Simulation summary

With r²SCAN, we obtain for TiPd3Al2 [P-3m1] a calculated band gap E_g of 0.00 eV.
With r²SCAN, we obtain for CrOsO6 [P4/mbm] (biaxial ε_∥ = +0.5%, (001) plane) a volume per atom of 12.0 Å^3/atom.
With PBE, we obtain for RuNi [P3m1] a magnetic moment per atom of 0.07 Bohr magnetons per atom.
With PBE, we obtain for MnS (manganese sulfide) [R-3m] a maximum atom-resolved spin moment of 4.039 μ_B. In the lab, MnS (α, Fm-3m) shows an ordered moment of 5 μB (for Mn, 4.2 K).